DFT results

At the RPBE//rev-vdW-DF2 level, the elementary step COOH* + * → CO* + OH* on Mo(110) shows an activation barrier relative to the adsorbed reactant of 0.38 eV.

According to RPBE//rev-vdW-DF2, the reaction Rh(EtCp)* → Rh(cyclo[C(CHCH3)CHCHCHCH])* + H* on Rh(111) has an activation barrier relative to the adsorbed reactant of 1.18 eV.

At the RPBE//rev-vdW-DF2 level, splitting of chemisorbed MoO2I2 into adsorbed MoOI2 and an oxygen adatom on Si-terminated MoSi2(112) with the tetragonal structure (remark: the surface itself rearranges) shows an activation barrier relative to the adsorbed reactant of 0.21 eV and a saddle-point energy with respect to the gaseous reactant of -1.23 eV.

According to r2SCAN+rVV10//rev-vdW-DF2, the dissociation of adsorbed CH3CH2OH into adsorbed CH3CHOH and H on Ru(0001) (remark: the same calculation in rev-vdW-DF2 missed its lab check) has an activation barrier relative to the adsorbed reactant of 0.63 eV and a saddle-point energy with respect to the gaseous reactant of -0.39 eV.

At the optB88-vdW//rev-vdW-DF2 level, the reaction Mo(N(CH3)2)4(NH)* → Mo(HN(CH3)2)(N(CH3)2)3N* on Mo/N-terminated β-Mo2N(001) (remark: the same calculation in rev-vdW-DF2 missed its lab check) shows an activation barrier relative to the adsorbed reactant of 1.51 eV.

At the RPBE//rev-vdW-DF2 level, SiHI* dissociation to SiI* + H* on Si-terminated IrSi(011) (cell axes ordered b < a < c) (remark: the saddle has no imaginary mode on a rigid slab) shows an activation barrier relative to the adsorbed reactant of 0.38 eV.

At the r2SCAN+rVV10//rev-vdW-DF2 level, the dissociation of adsorbed OSiO into adsorbed SiO and O on the Al/Ir-terminated IrAl(110) surface (remark: the same calculation in rev-vdW-DF2 missed its lab check) shows an activation barrier relative to the adsorbed reactant of 1.28 eV.

At the RPBE//rev-vdW-DF2 level, dissociation of adsorbed C2H2 into 2 adsorbed CH on the Si-terminated NbSi2(10-12) surface shows an activation barrier relative to the adsorbed reactant of 0.94 eV and a saddle-point energy with respect to the gaseous reactant of -1.14 eV.

According to rev-vdW-DF2, the reaction CH3CH* → CH2CH* + H* on Pt(111) (remark: this method missed its lab check) has an activation barrier relative to the adsorbed reactant of 0.56 eV.

At the rev-vdW-DF2 level, H atom transfer from adsorbed CH3CH2CH3 to the Si-terminated NiSi2(111) surface, leaving CH3CHCH3* (remark: this method missed its lab check) shows an activation barrier relative to the adsorbed reactant of 1.45 eV and a saddle-point energy with respect to the gaseous reactant of 1.16 eV.

According to optB88-vdW//rev-vdW-DF2, the elementary step *IrF → *Ir + *F on Ir(111) (remark: the same calculation in rev-vdW-DF2 missed its lab check; the top lies below the separated reactants or products) has an activation barrier relative to the adsorbed reactant of 1.29 eV.

At the optB88-vdW//rev-vdW-DF2 level, bond scission in Ta(NH2)(HI)I* to give Ta(NH2)I* and HI* on the N-terminated ε-TaN(10-11) slab (remark: the same calculation in rev-vdW-DF2 missed its lab check; only an estimate, as no saddle converged) shows an activation barrier relative to the adsorbed reactant of 0.28 eV.

According to rev-vdW-DF2, the reaction C2H5* → CH3* + CH2* on Al-terminated RuAl(100) (remark: this method missed its lab check) has an activation barrier relative to the adsorbed reactant of 2.32 eV.

At the RPBE//rev-vdW-DF2 level, the reaction AlH2(N(CH3)2)* → AlH2* + N(CH3)2* on Al/Co-terminated CoAl(110) shows an activation barrier relative to the adsorbed reactant of 1.51 eV and a saddle-point energy with respect to the gaseous reactant of -1.35 eV.

At the rev-vdW-DF2 level, the dissociation of adsorbed CH3N(CH)CH3 into adsorbed CH3N(CH)CH2 and H on Cu(111) (remark: this method missed its lab check) shows an activation barrier relative to the adsorbed reactant of 1.02 eV.

At the r2SCAN+rVV10//rev-vdW-DF2 level, the reaction CN* → C* + N* on N/Ti-terminated TiN(100) (remark: the same calculation in rev-vdW-DF2 missed its lab check; a much lower path may exist) shows an activation barrier relative to the adsorbed reactant of 3.60 eV.

At the rev-vdW-DF2 level, the reaction cyclo[C(CH2CH3)CH2CH2CHCH]* → EtCpH* + H* on Co(0001) (EtCpH: 1-ethylcyclopentadiene) (remark: this method missed its lab check) shows an activation barrier relative to the adsorbed reactant of 0.29 eV.

At the rev-vdW-DF2 level, SiH2F* dissociation to SiH2* + F* over the Ru/Si-terminated CsCl-type RuSi(110) slab (remark: this method missed its lab check) shows an activation barrier relative to the adsorbed reactant of 0.89 eV.

At the optB88-vdW//rev-vdW-DF2 level, Si3H8* → SiH3SiH2SiH2* + H* on Si-terminated CoSi2(111) with 16.1 Si/nm² preadsorbed (cell cross-section 1.12 nm^2) (remark: the same calculation in rev-vdW-DF2 missed its lab check on clean surfaces' barriers) shows an activation barrier relative to the adsorbed reactant of 0.65 eV, a reverse activation energy relative to the separately adsorbed products of 1.57 eV and a saddle-point energy with respect to the gaseous reactant of 0.07 eV.

According to r2SCAN+rVV10//rev-vdW-DF2, I atom transfer from adsorbed TaI2 to the Si-terminated TaSi2(10-12) surface, leaving TaI* (remark: the same calculation in rev-vdW-DF2 missed its lab check; the surface itself rearranges) has an activation barrier relative to the adsorbed reactant of 0.20 eV.

At the r2SCAN+rVV10//rev-vdW-DF2 level, Al(CH3CH(CH2)CH3)2I(ad) → Al(CH3CH(CH2)CH3)2(ad) + I(ad) on Al3Ta(110) (Al-terminated) (remark: the same calculation in rev-vdW-DF2 missed its lab check; a lower path, on which other bonds change too, may exist) shows an activation barrier relative to the adsorbed reactant of 0.81 eV and a saddle-point energy with respect to the gaseous reactant of -1.03 eV.

At the RPBE//rev-vdW-DF2 level, CH3NC(CH3)(O)NCH3* decomposition to Me-amd* and O* over Ni(111) (Me-amd: N,N'-dimethylacetamidinate) shows an activation barrier relative to the adsorbed reactant of 0.46 eV.

According to rev-vdW-DF2, the reaction Ti(cyclo[CCHCHCHCHCH])(C6H6)* → Ti(C6H6)* + cyclo[CCHCHCHCHCH]* on Si-terminated C54-TiSi2(111) (remark: this method missed its lab check; the saddle has no imaginary mode on a rigid slab) has an activation barrier relative to the adsorbed reactant of 0.35 eV.